* Ni2Ga2Pb [P-3m1]: r²SCAN (remark: without LO-TO splitting) top zone-centre optical mode 258 1/cm